[r2SCAN+rVV10 on rev-vdW-DF2 geometries] bare Cu(111), ordered monolayer of the phosphonic acid C6H6F9O3P (R-PO(OH)2 → RPO3H* + ½ H2, R = 1H,1H,2H,2H-perfluorohexyl), 3.04 molecules per nm², 1 per cell (remark: not checked against measurements): monolayer formation energy per molecule from the uncoated substrate and the vapor (negative values favorable) = -2.01 eV, bare-substrate work function = 4.94 eV